Computed values

Crystal	System	Theory	Remark	Core-level C 1s binding-energy shift (relative to C bonded to 3 H and N in gaseous Mo(NMe2)4) [eV]
α-cristobalite SiO<sub>2</sub>(101) surface with 4.9 single silanol groups per nm²	C atom (in C4H13MoN2; bonded to 3 H and N; 2.5 Å above the adsorbate-free surface's top heavy atom; one of 2 alike) of the adsorbed product of the step O-Mo(NMe2)3* → O-MoH(NMe2)2* + MeN=CH2 (earlier: Mo(NMe2)4 binds at O-H and loses NMe2 as HNMe2), surface concentration Γ = 0.61 nm⁻²	PBEsol ΔSCF on r2SCAN+rVV10 geometries	not checked against measurements; not fully relaxed in its magnetic state; the product may have lower forms	0.95